Calculations on CaPtAl2 (R3m) (at the lattice parameters of BaPtAl2) with HSE06 hybrid DFT yield a DOS within ~0.2 eV of EF of 0.394 states/eV per atom and a Fermi-surface average of vF of 7.668 10⁵ m/s.
Calculations on ZrPdIn5 (P4/mmm) with HSE06 hybrid DFT yield a DOS within ~0.2 eV of EF of 0.310 states/eV per atom.
With HSE06 hybrid DFT, we obtain for Cu3Ag3Al2 (P-62m) a DOS within ~0.2 eV of EF of 0.214 states/eV per atom.
Calculations on YTi3 (Cmcm) (at the lattice parameters of ScTi3) with DFT-LDA yield a DOS within ~0.2 eV of EF of 0.983 states/eV per atom.
With AM05, we obtain for half-Heusler LiAlGe a DOS within ~0.2 eV of EF of 0.030 states/eV per atom.
With HISS, we obtain for VPdGe (P-62m) (remark: not the ground state) a DOS within ~0.2 eV of EF of 0.337 states/eV per atom, a spin polarization near EF of 20.04 % and a maximum local spin moment of 2.394 μ_B.
Calculations on MgSn2 (P-62m) (at the lattice parameters of MgIn2) with HSE06 hybrid DFT (remark: doubtful) yield a DOS within ~0.2 eV of EF of 0.511 states/eV per atom.
Calculations on MnCoZn4 (P4/mmm) (-2% [100] uniaxial strain) with r2SCAN meta-GGA yield a DOS within ~0.2 eV of EF of 0.522 states/eV per atom, a spin polarization near EF of -48.80 % and a maximum local spin moment of 3.941 μ_B.
Calculations on CuGeSbTe (R3m) (shear strain of +1.2% between the [0001] and [11-20] directions) with TASK yield a DOS within ~0.2 eV of EF of 0.132 states/eV per atom.
Calculations on PrNiB2 (Amm2) (at the lattice parameters of PrNiC2) with r2SCAN meta-GGA (remark: doubtful: the run may have ended in a false, metastable or unconverged electronic or spin state) yield a DOS within ~0.2 eV of EF of 1.886 states/eV per atom, a Fermi-surface average of vF of 0.932 10⁵ m/s and a spin polarization near EF of 74.23 %.
Experiment gives MnTe (NiAs type, P63/mmc) an ordered moment of 5 μB (for Mn). Calculations on zinc-blende manganese monotelluride with optB88-vdW (remark: not the ground state) yield a DOS within ~0.2 eV of EF of 0.658 states/eV per atom, a Fermi-surface average of vF of 1.700 10⁵ m/s, a spin polarization near EF of -62.90 % and a maximum local spin moment of 4.277 μ_B.
Calculations on YRu2GaSi (I4mm) with DFT (PBEsol) yield a DOS within ~0.2 eV of EF of 0.525 states/eV per atom, a Hill-averaged shear modulus GH of 47.08 GPa, a Young's modulus E in the Hill approximation of 127.3 GPa, an elastic constant C11 of 216.1 GPa, an elastic constant C12 of 89.65 GPa and an elastic constant C13 of 124.2 GPa.